Simulation summary

We ran RPA@PBEsol on Mn4Al3In in I4/mmm (remark: doubtful: it includes the strain energy of another functional's geometry) and found that its energy relative to the composition-weighted average of MnAl and MnIn in their P4/mmm forms is 41.63 meV/atom.